Relaxed structures from a DFT study of Pt(MeCp)Me3 adsorbed on bare Ni(111)

They can include metastable forms and reference structures, such as a clean host or a free molecule. Learned potentials proposed many of the starting structures, and made any amorphous part.

A slab (C9H16Ni64Pt, net moment 49.4 μB), relaxed in r2SCAN+rVV10 with the first 32 atoms held:
90
Lattice="9.8011 0 0 -4.9006 8.488 0 0 0 27" pbc="T T F"
Ni 0 1.415 5
Ni 2.45 1.415 5
Ni 4.901 1.415 5
Ni 7.351 1.415 5
Ni -1.225 3.537 5
Ni 1.225 3.537 5
Ni 3.675 3.537 5
Ni 6.126 3.537 5
Ni -2.45 5.659 5
Ni 0 5.659 5
Ni 2.45 5.659 5
Ni 4.901 5.659 5
Ni -3.675 7.781 5
Ni -1.225 7.781 5
Ni 1.225 7.781 5
Ni 3.675 7.781 5
Ni 1.225 0.707 7.001
Ni 3.675 0.707 7.001
Ni 6.126 0.707 7.001
Ni 8.576 0.707 7.001
Ni 0 2.829 7.001
Ni 2.45 2.829 7.001
Ni 4.901 2.829 7.001
Ni 7.351 2.829 7.001
Ni -1.225 4.951 7.001
Ni 1.225 4.951 7.001
Ni 3.675 4.951 7.001
Ni 6.126 4.951 7.001
Ni -2.45 7.073 7.001
Ni 0 7.073 7.001
Ni 2.45 7.073 7.001
Ni 4.901 7.073 7.001
Ni -1.21 2.116 8.981
Ni 1.238 2.135 9.014
Ni 3.684 2.116 8.98
Ni 6.138 2.116 8.988
Ni -2.437 4.239 8.981
Ni 0.015 4.242 9
Ni 2.461 4.244 8.999
Ni 4.911 4.24 8.979
Ni -1.197 6.349 9.015
Ni 1.235 6.35 9.016
Ni 3.67 6.349 9.014
Ni -3.664 6.361 8.979
Ni -4.889 8.481 8.983
Ni -2.439 8.481 8.982
Ni 0.015 8.477 8.988
Ni 2.462 8.477 8.985
Ni -1.242 3.5 10.942
Ni 3.733 3.5 10.941
Ni 0.016 1.395 10.976
Ni 2.477 1.395 10.973
Ni 4.922 1.408 10.972
Ni 7.371 1.406 10.975
Ni 1.247 3.503 11.014
Ni 6.146 3.523 10.975
Ni -2.452 5.646 10.961
Ni 4.941 5.646 10.958
Ni -3.656 7.769 10.971
Ni -1.216 7.783 10.962
Ni 1.248 7.809 10.959
Ni 3.707 7.784 10.963
Ni -0.013 5.652 11.07
Ni 2.494 5.66 11.066
C 1.253 4.808 12.792
H 1.293 3.691 12.855
C 0.062 5.537 13.246
C 2.41 5.62 13.191
H -0.931 5.117 13.343
H 3.422 5.251 13.304
H -0.794 8.439 13.434
C 0.488 6.79 13.836
C 1.899 6.832 13.801
H 2.507 7.667 14.121
C -0.427 7.866 14.298
H -1.3 7.454 14.807
H 4.984 0.075 14.964
H 0.392 2.717 15.314
Pt 1.291 5.156 15.285
H 2.168 2.708 15.504
C 1.237 3.176 15.834
H 3.734 5.128 16.169
H -1.016 5.03 16.481
C 2.789 5.346 16.67
C -0.061 5.462 16.786
H 1.121 3.033 16.908
H -0.162 6.54 16.921
H 2.787 6.374 17.034
H 2.653 4.66 17.505
H 0.268 5.003 17.717

A slab (C9H16Ni64Pt, net moment 49.4 μB), relaxed in r2SCAN+rVV10 with the first 32 atoms held:
90
Lattice="9.8011 0 0 -4.9006 8.488 0 0 0 27" pbc="T T F"
Ni 0 1.415 5
Ni 2.45 1.415 5
Ni 4.901 1.415 5
Ni 7.351 1.415 5
Ni -1.225 3.537 5
Ni 1.225 3.537 5
Ni 3.675 3.537 5
Ni 6.126 3.537 5
Ni -2.45 5.659 5
Ni 0 5.659 5
Ni 2.45 5.659 5
Ni 4.901 5.659 5
Ni -3.675 7.781 5
Ni -1.225 7.781 5
Ni 1.225 7.781 5
Ni 3.675 7.781 5
Ni 1.225 0.707 7.001
Ni 3.675 0.707 7.001
Ni 6.126 0.707 7.001
Ni 8.576 0.707 7.001
Ni 0 2.829 7.001
Ni 2.45 2.829 7.001
Ni 4.901 2.829 7.001
Ni 7.351 2.829 7.001
Ni -1.225 4.951 7.001
Ni 1.225 4.951 7.001
Ni 3.675 4.951 7.001
Ni 6.126 4.951 7.001
Ni -2.45 7.073 7.001
Ni 0 7.073 7.001
Ni 2.45 7.073 7.001
Ni 4.901 7.073 7.001
Ni -1.213 2.115 8.983
Ni 1.237 2.115 8.983
Ni 3.691 2.111 8.988
Ni 6.137 2.111 8.985
Ni -2.434 4.238 8.981
Ni 2.459 4.238 8.98
Ni 4.914 4.238 8.988
Ni 0.013 4.257 9.014
Ni -3.662 6.361 8.981
Ni -1.21 6.364 9
Ni 1.236 6.365 8.999
Ni 3.686 6.362 8.979
Ni -4.889 8.483 8.979
Ni -2.421 8.471 9.015
Ni 0.011 8.472 9.016
Ni 2.445 8.471 9.014
Ni -2.467 5.622 10.942
Ni 2.508 5.622 10.941
Ni 0.02 1.403 10.971
Ni 2.46 1.417 10.962
Ni 4.924 1.443 10.959
Ni 7.383 1.418 10.962
Ni -1.209 3.517 10.976
Ni 1.252 3.517 10.974
Ni 3.697 3.53 10.972
Ni 6.146 3.528 10.975
Ni 0.022 5.625 11.014
Ni 4.921 5.645 10.975
Ni -3.676 7.768 10.962
Ni 3.717 7.768 10.958
Ni -1.237 7.774 11.07
Ni 1.27 7.781 11.064
C 0.029 6.931 12.792
H 0.065 5.814 12.856
C -1.157 7.665 13.249
C 1.19 7.739 13.187
H -2.153 7.25 13.349
H 2.2 7.365 13.299
H 2.898 2.083 13.438
C 4.175 0.428 13.837
C 5.587 0.466 13.797
H 6.199 1.3 14.112
C 3.266 1.509 14.301
H 2.393 1.101 14.814
H 3.782 2.203 14.965
H -0.817 4.843 15.318
Pt 0.082 7.282 15.286
H 0.959 4.834 15.507
C 0.028 5.303 15.836
H 2.531 7.237 16.15
H -2.211 7.148 16.513
C 1.592 7.466 16.657
C -1.256 7.593 16.799
H 3.535 0.183 16.922
H -0.087 5.161 16.91
H 6.504 0.008 17.015
H 1.457 6.787 17.498
H -0.911 7.149 17.731

A slab (C9H16Ni64Pt, net moment 49.4 μB), relaxed in r2SCAN+rVV10 with the first 32 atoms held:
90
Lattice="9.8011 0 0 -4.9006 8.488 0 0 0 27" pbc="T T F"
Ni 0 1.415 5
Ni 2.45 1.415 5
Ni 4.901 1.415 5
Ni 7.351 1.415 5
Ni -1.225 3.537 5
Ni 1.225 3.537 5
Ni 3.675 3.537 5
Ni 6.126 3.537 5
Ni -2.45 5.659 5
Ni 0 5.659 5
Ni 2.45 5.659 5
Ni 4.901 5.659 5
Ni -3.675 7.781 5
Ni -1.225 7.781 5
Ni 1.225 7.781 5
Ni 3.675 7.781 5
Ni 1.225 0.707 7.001
Ni 3.675 0.707 7.001
Ni 6.126 0.707 7.001
Ni 8.576 0.707 7.001
Ni 0 2.829 7.001
Ni 2.45 2.829 7.001
Ni 4.901 2.829 7.001
Ni 7.351 2.829 7.001
Ni -1.225 4.951 7.001
Ni 1.225 4.951 7.001
Ni 3.675 4.951 7.001
Ni 6.126 4.951 7.001
Ni -2.45 7.073 7.001
Ni 0 7.073 7.001
Ni 2.45 7.073 7.001
Ni 4.901 7.073 7.001
Ni -1.212 2.111 8.981
Ni 1.237 2.115 8.983
Ni 3.685 2.114 8.979
Ni 6.137 2.112 8.981
Ni -2.439 4.236 8.988
Ni 0.015 4.239 8.985
Ni 4.909 4.237 8.979
Ni 2.462 4.257 9.015
Ni -3.666 6.362 8.98
Ni -1.208 6.358 8.988
Ni 1.244 6.365 9.016
Ni 3.681 6.357 8.999
Ni -2.439 8.481 8.983
Ni 0.029 8.471 9.015
Ni 2.459 8.476 9
Ni 4.896 8.47 9.014
Ni 7.374 1.448 10.941
Ni 4.961 5.627 10.941
Ni 0.026 1.411 10.976
Ni 2.47 1.403 10.971
Ni 4.911 1.422 10.961
Ni -1.207 3.524 10.976
Ni 1.238 3.508 10.963
Ni 3.707 3.508 10.958
Ni 6.148 3.526 10.975
Ni -2.433 5.644 10.973
Ni -0.013 5.625 10.959
Ni -3.644 7.768 10.974
Ni -1.222 7.772 10.962
Ni 3.716 7.778 11.014
Ni 2.472 5.62 11.065
Ni 1.225 7.795 11.069
C 2.593 7.129 12.786
H 3.58 7.655 12.847
C 2.473 5.722 13.192
C 1.367 7.794 13.246
H 6.132 0.376 13.341
H 3.301 5.032 13.301
H -1.571 7.08 13.452
C 1.173 5.557 13.81
C 0.501 6.799 13.845
H 0.757 4.613 14.133
C -0.887 7.053 14.313
H -0.966 8.016 14.819
H -1.229 6.264 14.984
H 8.886 0.446 15.291
Pt 2.331 6.928 15.281
H 4.89 7.404 15.465
C 4.021 7.971 15.808
H 3.615 4.849 16.162
H 6.206 0.506 16.491
C 2.937 5.543 16.663
C 1.405 7.949 16.79
H 0.418 7.503 16.93
H 4.102 8.14 16.881
H 2.056 5.01 17.02
H 3.45 6.01 17.502
H 1.97 7.887 17.718

A slab (C9H16Ni64Pt, net moment 49.3 μB), relaxed in r2SCAN+rVV10 with the first 32 atoms held:
90
Lattice="9.8011 0 0 -4.9006 8.488 0 0 0 27" pbc="T T F"
Ni 0 1.415 5
Ni 2.45 1.415 5
Ni 4.901 1.415 5
Ni 7.351 1.415 5
Ni -1.225 3.537 5
Ni 1.225 3.537 5
Ni 3.675 3.537 5
Ni 6.126 3.537 5
Ni -2.45 5.659 5
Ni 0 5.659 5
Ni 2.45 5.659 5
Ni 4.901 5.659 5
Ni -3.675 7.781 5
Ni -1.225 7.781 5
Ni 1.225 7.781 5
Ni 3.675 7.781 5
Ni 1.225 0.707 7.001
Ni 3.675 0.707 7.001
Ni 6.126 0.707 7.001
Ni 8.576 0.707 7.001
Ni 0 2.829 7.001
Ni 2.45 2.829 7.001
Ni 4.901 2.829 7.001
Ni 7.351 2.829 7.001
Ni -1.225 4.951 7.001
Ni 1.225 4.951 7.001
Ni 3.675 4.951 7.001
Ni 6.126 4.951 7.001
Ni -2.45 7.073 7.001
Ni 0 7.073 7.001
Ni 2.45 7.073 7.001
Ni 4.901 7.073 7.001
Ni -1.21 2.115 8.979
Ni 1.24 2.135 9.014
Ni 3.684 2.117 8.985
Ni 6.138 2.114 8.989
Ni -2.436 4.239 8.981
Ni 0.018 4.236 8.998
Ni 2.456 4.242 9.016
Ni 4.907 4.237 8.988
Ni -1.196 6.349 9.015
Ni 3.672 6.348 9.015
Ni -3.663 6.36 8.982
Ni 1.239 6.354 8.999
Ni -4.886 8.48 8.977
Ni -2.438 8.481 8.984
Ni 0.011 8.478 8.982
Ni 2.464 8.478 8.979
Ni -1.245 3.506 10.94
Ni 1.24 7.815 10.94
Ni 0.009 1.386 10.956
Ni 2.478 1.386 10.964
Ni 4.923 1.402 10.977
Ni 7.369 1.404 10.974
Ni 3.729 3.503 10.962
Ni 6.149 3.522 10.973
Ni -2.441 5.646 10.974
Ni 4.938 5.649 10.962
Ni 0.001 5.656 11.016
Ni -3.655 7.769 10.971
Ni -1.21 7.778 10.977
Ni 3.706 7.787 10.959
Ni 1.245 3.498 11.064
Ni 2.491 5.673 11.065
C 1.117 5.007 12.778
H 0.127 5.531 12.843
C 1.244 3.604 13.196
C 2.34 5.68 13.236
H 0.422 2.906 13.302
H 2.466 6.752 13.33
H 5.278 4.997 13.456
C 2.543 3.449 13.818
C 3.209 4.695 13.847
H 2.962 2.509 14.149
C 4.594 4.958 14.317
H 4.665 5.919 14.829
H 4.943 4.168 14.983
Pt 1.376 4.823 15.277
H -1.167 5.368 15.281
H -0.224 6.875 15.443
C -0.33 5.847 15.795
H -0.117 2.941 16.29
H 2.513 6.885 16.375
C 0.768 3.451 16.672
H 1.58 2.737 16.814
C 2.291 5.888 16.762
H -0.519 5.849 16.868
H 3.217 5.372 17.02
H 0.53 3.929 17.621
H 1.659 5.975 17.645

A slab (C9H16Ni64Pt, net moment 48.2 μB), relaxed in r2SCAN+rVV10 with the first 32 atoms held:
90
Lattice="9.8011 0 0 -4.9006 8.488 0 0 0 27" pbc="T T F"
Ni 0 1.415 5
Ni 2.45 1.415 5
Ni 4.901 1.415 5
Ni 7.351 1.415 5
Ni -1.225 3.537 5
Ni 1.225 3.537 5
Ni 3.675 3.537 5
Ni 6.126 3.537 5
Ni -2.45 5.659 5
Ni 0 5.659 5
Ni 2.45 5.659 5
Ni 4.901 5.659 5
Ni -3.675 7.781 5
Ni -1.225 7.781 5
Ni 1.225 7.781 5
Ni 3.675 7.781 5
Ni 1.225 0.707 7.001
Ni 3.675 0.707 7.001
Ni 6.126 0.707 7.001
Ni 8.576 0.707 7.001
Ni 0 2.829 7.001
Ni 2.45 2.829 7.001
Ni 4.901 2.829 7.001
Ni 7.351 2.829 7.001
Ni -1.225 4.951 7.001
Ni 1.225 4.951 7.001
Ni 3.675 4.951 7.001
Ni 6.126 4.951 7.001
Ni -2.45 7.073 7.001
Ni 0 7.073 7.001
Ni 2.45 7.073 7.001
Ni 4.901 7.073 7.001
Ni 7.343 -0.001 9.012
Ni 1.231 2.114 8.986
Ni 3.69 2.109 8.979
Ni 6.151 2.116 9.021
Ni 8.575 2.122 9.011
Ni 2.461 4.231 8.98
Ni 4.923 4.232 8.984
Ni -2.443 4.256 9.006
Ni 0.016 4.26 8.988
Ni -1.213 6.343 9.012
Ni -3.654 6.356 8.985
Ni 1.231 6.361 8.982
Ni 3.687 6.36 8.975
Ni -4.887 8.486 8.995
Ni -2.425 8.465 8.99
Ni 0.004 8.466 8.995
Ni 4.89 1.42 10.948
Ni -1.183 3.546 10.917
Ni 2.508 5.621 10.942
Ni 3.712 7.737 10.947
Ni 0.028 1.414 10.996
Ni 2.459 1.415 10.96
Ni 1.266 3.508 10.968
Ni 3.699 3.515 10.967
Ni 6.137 3.522 11.011
Ni 4.898 5.63 10.963
Ni 1.235 7.741 10.957
Ni -3.693 7.781 10.954
Ni -1.25 7.759 11.039
Ni 7.372 1.396 11.11
Ni 0.062 5.616 11.072
Ni -2.5 5.668 11.094
H 7.226 0.133 12.417
C -0.012 6.819 12.843
C -2.271 6.204 13.011
C -1.372 7.369 12.957
C -0.057 5.398 13.061
H 0.862 7.405 13.123
Pt 7.82 2.972 13.159
C 7.426 0.872 13.28
H 0.8 4.858 13.453
C -1.445 5.02 13.469
H -3.24 6.355 13.485
H 2.252 0.495 13.615
H 3.969 0.912 13.579
C 3.26 0.107 13.792
H 8.29 0.407 13.761
H 6.54 0.747 13.908
H 5.586 4.05 13.924
H 0.067 2.128 14.493
C 6.277 3.407 14.472
H -1.484 5.053 14.573
H 5.781 2.481 14.762
C -0.853 2.589 14.862
H -1.56 8.337 14.857
H -0.622 3.51 15.397
H 6.657 3.918 15.357
H 8.428 1.899 15.526

A slab (C9H16Ni64Pt, net moment 38.1 μB), relaxed in rev-vdW-DF2 with the first 32 atoms held:
90
Lattice="9.8913 0 0 -4.9457 8.5661 0 0 0 27.2484" pbc="T T F"
Ni 0 1.428 5.046
Ni 2.472 1.428 5.046
Ni 4.946 1.428 5.046
Ni 7.419 1.428 5.046
Ni -1.236 3.57 5.046
Ni 1.236 3.57 5.046
Ni 3.709 3.57 5.046
Ni 6.182 3.57 5.046
Ni -2.473 5.711 5.046
Ni 0 5.711 5.046
Ni 2.473 5.711 5.046
Ni 4.946 5.711 5.046
Ni -3.709 7.853 5.046
Ni -1.236 7.853 5.046
Ni 1.236 7.853 5.046
Ni 3.709 7.853 5.046
Ni 1.236 0.714 7.065
Ni 3.709 0.714 7.065
Ni 6.182 0.714 7.065
Ni 8.655 0.714 7.065
Ni 0 2.855 7.065
Ni 2.472 2.855 7.065
Ni 4.946 2.855 7.065
Ni 7.419 2.855 7.065
Ni -1.236 4.997 7.065
Ni 1.236 4.997 7.065
Ni 3.709 4.997 7.065
Ni 6.182 4.997 7.065
Ni -2.473 7.138 7.065
Ni 0 7.138 7.065
Ni 2.473 7.138 7.065
Ni 4.946 7.138 7.065
Ni 0.004 0.004 9.07
Ni 7.412 0.003 9.096
Ni 1.233 2.136 9.07
Ni 3.719 2.131 9.061
Ni 6.205 2.133 9.108
Ni 8.647 2.138 9.101
Ni -2.473 4.297 9.093
Ni 0.017 4.298 9.076
Ni 2.483 4.27 9.064
Ni 4.962 4.271 9.073
Ni -3.694 6.418 9.078
Ni -1.225 6.403 9.107
Ni 1.24 6.416 9.073
Ni 3.718 6.421 9.058
Ni -2.456 8.549 9.076
Ni -0.005 8.549 9.081
Ni 2.472 1.429 11.049
Ni 4.925 1.434 11.04
Ni -1.201 3.6 11.022
Ni 2.522 5.678 11.04
Ni 3.738 7.814 11.041
Ni -3.732 7.861 11.048
Ni 0.018 1.434 11.092
Ni 1.269 3.548 11.065
Ni 3.727 3.552 11.068
Ni 6.188 3.563 11.118
Ni 4.944 5.688 11.064
Ni 1.229 7.816 11.053
Ni 7.43 1.411 11.235
Ni -2.53 5.727 11.218
Ni 0.059 5.675 11.2
Ni -1.274 7.837 11.152
H 7.271 0.13 12.483
C 0.002 6.837 12.984
C -2.267 6.227 13.146
C -1.363 7.396 13.08
C -0.054 5.413 13.202
Pt 7.864 3.006 13.269
H 0.882 7.423 13.269
C 7.397 0.91 13.356
H 0.808 4.858 13.583
C -1.446 5.044 13.611
H -3.247 6.384 13.612
H 3.993 0.881 13.705
H 2.277 0.416 13.774
C 3.304 0.051 13.928
H 8.214 0.428 13.913
H 6.45 0.803 13.906
H 5.658 4.09 14.139
H 0.057 2.066 14.504
C 6.367 3.433 14.661
H -1.488 5.066 14.723
C -0.83 2.565 14.924
H 5.874 2.499 14.96
H -1.53 8.349 14.997
H -0.537 3.482 15.452
H 6.787 3.935 15.543
H 8.54 1.89 15.616

A slab (C9H16Ni64Pt, net moment 38.7 μB), relaxed in vdW-DF2 with the first 32 atoms held:
90
Lattice="10.2343 0 0 -5.1172 8.8632 0 0 0 28.1934" pbc="T T F"
Ni 0 1.478 5.221
Ni 2.558 1.478 5.221
Ni 5.118 1.478 5.221
Ni 7.676 1.478 5.221
Ni -1.279 3.693 5.221
Ni 1.279 3.693 5.221
Ni 3.837 3.693 5.221
Ni 6.397 3.693 5.221
Ni -2.558 5.909 5.221
Ni 0 5.909 5.221
Ni 2.558 5.909 5.221
Ni 5.118 5.909 5.221
Ni -3.837 8.125 5.221
Ni -1.279 8.125 5.221
Ni 1.279 8.125 5.221
Ni 3.837 8.125 5.221
Ni 1.279 0.738 7.31
Ni 3.837 0.738 7.31
Ni 6.397 0.738 7.31
Ni 8.955 0.738 7.31
Ni 0 2.954 7.31
Ni 2.558 2.954 7.31
Ni 5.118 2.954 7.31
Ni 7.676 2.954 7.31
Ni -1.279 5.17 7.31
Ni 1.279 5.17 7.31
Ni 3.837 5.17 7.31
Ni 6.397 5.17 7.31
Ni -2.558 7.386 7.31
Ni 0 7.386 7.31
Ni 2.558 7.386 7.31
Ni 5.118 7.386 7.31
Ni -1.279 2.223 9.385
Ni 1.276 2.212 9.368
Ni 3.838 2.211 9.373
Ni 6.399 2.214 9.365
Ni 2.558 4.432 9.374
Ni 5.121 4.433 9.375
Ni -2.551 4.457 9.418
Ni -0.003 4.457 9.416
Ni -3.808 6.636 9.42
Ni 1.261 6.639 9.408
Ni 3.844 6.652 9.374
Ni -2.537 8.842 9.41
Ni -0.016 8.843 9.41
Ni -5.11 8.858 9.387
Ni 2.553 8.854 9.389
Ni -1.275 6.644 9.451
Ni 2.552 1.495 11.421
Ni 5.113 1.494 11.424
Ni -1.281 3.645 11.434
Ni 1.307 3.668 11.423
Ni 6.366 3.672 11.425
Ni 2.595 5.895 11.428
Ni 5.09 5.896 11.433
Ni -3.874 8.141 11.434
Ni 1.31 8.137 11.443
Ni 0.011 1.48 11.474
Ni 7.648 1.481 11.459
Ni 3.838 3.687 11.452
Ni 3.84 8.116 11.49
Ni -2.601 5.887 11.648
Ni 0.061 5.881 11.613
Ni -1.293 8.158 11.623
Pt 8.903 0.818 13.66
C -1.849 5.427 13.731
C -0.397 5.598 13.711
C -2.445 6.718 13.725
C -0.131 7.001 13.72
C -1.387 7.742 13.718
H -2.349 4.509 14.002
H 0.307 4.835 14.01
H -3.465 6.927 14.012
H 0.827 7.443 13.959
H 2.605 0.649 14.28
H 4.352 0.891 14.289
C 3.56 0.173 14.506
H 0.896 2.028 14.47
H 6.912 2.358 14.535
H 3.39 7.219 14.591
H 6.583 0.653 14.965
C 7.329 1.445 14.96
C -0.059 1.914 14.978
H 5.048 7.758 15
C 3.993 8.032 14.995
H -0.522 2.886 15.148
H -1.535 8.819 15.583
H 0.057 1.382 15.922
H 7.708 1.618 15.967
H 3.667 8.305 15.997
